Computed values

[transition-state theory on ωB97M-V//r²SCAN+rVV10] amorphous HfO2 surface bearing 6.7 OH groups per nm², reaction O-H* + Si2H6 → O-SiH2(SiH3)* + H2, cell footprint 1.19 nm², gas pressure set to 10 Pa (remark: r2SCAN+rVV10 missed its lab check on sticking probabilities; one patch of a glass that a learned potential made): log10 of the net rate per site in s⁻¹, ignoring competing reactions (150 °C) = -4.2, log10 of the net rate per site in s⁻¹, ignoring competing reactions (250 °C) = -3.5, log10 of the net rate per site in s⁻¹, ignoring competing reactions (350 °C) = -2.9, log10 of the net rate per site in s⁻¹, ignoring competing reactions (450 °C) = -2.5